DFT results

- Ge2 Rh2 Sm1 (001) (space group I4/mmm), terminated at a different atomic plane: DFT-r2SCAN work function 2.49 eV
- Au1 O3 Y1 (space group Pbcm): DFT-r2SCAN shear modulus 49 GPa, Young's modulus 130 GPa
- C1 Si1 (space group Pnnm): DD-r2SCANH excess of the least direct gap over the band gap by DD-r2SCANH 0.54 eV
- As1 Ni2 Te2 (space group P6_3/mmc): DFT-r2SCAN density 7.07 g/cm³, energy above competing phases 1 meV/atom, cohesive energy 3.60 eV/atom, states at Fermi level 0.54 per eV per atom